[HSE06 ΔSCF on r2SCAN+rVV10 geometries] α-cristobalite SiO2(101) with 4.9 Q³ silanols/nm², C atom (in C2HO3Ru; bonded to O and Ru; one of 2 alike) of the adsorbed product of the step O-Ru(C5H5)(CO)2* + H2O → O-Ru(OH)(CO)2* + CpH (earlier: RuCpEt(CO)2 binds at O-H and loses Et as C2H6), at a coverage of 0.61/nm² (remark: not checked against measurements; the product may have lower forms; less sure, as electrons probably drifted into a level that the hole pulls down): core-level C 1s binding-energy shift (relative to C bonded to O and Ru in gaseous RuCpEt(CO)2) = 1.53 eV